First-principles data

Calculations on the (100) surface of CaAuAl in P4/nmm (19.3 Å film) with HSEsol yield a density of states within about 0.2 eV of the Fermi level of 0.391 states/eV per atom.

Calculations on a Hf_Nb center in MoNb in Pm3̄m, no. 221 (25% Hf) with r²SCAN yield a density of states within about 0.4 eV of the Fermi level of 0.963 states/eV per atom.

With r²SCAN, we obtain for a neutral V_Ta center (next to 4 Ta and 4 W) in WTa₃ in P4/mmm, no. 123 (32-atom cell, W-rich) a defect formation energy of 3.83 eV.

Calculations on HgAl2Ga2Sb4Te in Pm with r²SCAN yield a volume of 30.3 Å³ per atom.

Calculations on Ga₄InP₄As in R3m, no. 160 with PET-OMat-S+D3(BJ) (machine-learned potential) (remark: without LO-TO splitting) yield a top optical phonon of 379 cm⁻¹.

Calculations on the (100) surface of CeRh2Ge2 in I4/mmm (4.1 Å film) with HSE06 (remark: doubtful: it includes the strain energy of another functional's geometry) yield a surface energy of 1.61 J/m².

Calculations on a neutral V_Zr center (site 1 of 5) in Al₃Zr₁₂Sc in P4/mmm, no. 123 (32-atom cell) with PBEsol yield a density of states within about 0.4 eV of the Fermi level of 1.079 states/eV per atom.

With HSEsol, we obtain for CuPd₆Ba₂P in R3̄m, no. 166 a calculated band gap of 0.00 eV.

With PBEsol, we obtain for TiZrHf₂N₂ in Amm2, no. 38 a lowest optical phonon at the zone centre (negative if imaginary) of 43.32 cm⁻¹.

With r²SCAN, we obtain for a Pt_Cu center in SnCu₃ in P6₃/mmc, no. 194 (8.33% Pt) a lattice constant a of 5.527 Å, a lattice constant c of 4.321 Å, a mean distance from the doped site to its 12 nearest neighbours of 2.739 Å and a change in volume per atom of 1.723 %.

With LDA, we obtain for Sn₃GaMg₄Ba₂ in P4̄m2, no. 115 a density of states within about 0.4 eV of the Fermi level of 0.364 states/eV per atom.

Calculations on V substituting for Ti in Ti2PS2 in R-3m (1 in 14) with MACE-MPA-0 (machine-learned potential) (remark: doubtful: it includes the strain energy of another functional's geometry) yield a substitution energy of 1.18 eV.

Calculations on Ag₂Pd₅Zr in I4/mmm, no. 139 with PET-MAD-S 1.6 (machine-learned potential) yield an energy of formation of -0.50 eV per atom.

Calculations on Ga₃ZnLa in I4mm, no. 107 with EV93 yield a density of states within about 0.4 eV of the Fermi level of 0.275 states/eV per atom.

Calculations on a 2D sheet of AlAsSiS in P3m1, no. 156 (3 layers) with MS-PBEl yield a hole mass (harmonic mean over directions) of 0.191 m_e.

With r²SCAN, we obtain for AlAg₃Au₄ in P4/mmm, no. 123 a volume of 17.1 Å³ per atom.

Calculations on the (100) face of Ti₂Sr₂As₂OF₂ in I4/mmm, no. 139 (8.0 Å film) with LDA (remark: doubtful: it includes the strain energy of another functional's geometry) yield a surface energy of 1.29 J/m².

Calculations on the (010) face of Mg₂GeO₄ in Pbam, no. 55 (4.5 Å film) with TASK yield an electron affinity of 0.89 eV.

Calculations on Co2AgAl4 in R-3m with optB86b-vdW yield a calculated band gap of 0.00 eV.

Calculations on Cs4Na4Tl4Bi3Sb in R3m with PBEsol yield a volume of 39.0 Å³ per atom.

Calculations on NbTaN₂ in P3m1, no. 156 with r2SCAN+SOC yield a density of states within about 0.4 eV of the Fermi level of 0.183 states/eV per atom.

With HSE06, we obtain for a neutral Mg_Si center (site 2 of 3) in Mg₃GeSi₄N₈ in C2, no. 5 (32-atom cell, from the pure elements) (remark: doubtful: it includes the strain energy of another functional's geometry) a defect formation energy of 0.06 eV.

With HSE06, we obtain for a neutral V_Cr center in RhCr₂N in P6̄m2, no. 187 (36-atom cell) a density of states within about 0.4 eV of the Fermi level of 0.659 states/eV per atom.

With PBEsol, we obtain for the (10-11) surface of Co2NiCu2 in R-3m (8.5 Å film) a net moment of 0.81 μB per atom.